compound; space group; case; method; remark; result
BaIr2PdGa4 (11-20); R-3m; film 10.6 angstroms in thickness; HSE; doubtful; D(E) averaged from about 0.2 eV below to about 0.2 eV above EF 0.345 states/eV per atom
Y4Hf2ZrO12; P1; -; r²SCAN; -; E_f -4.0 eV/atom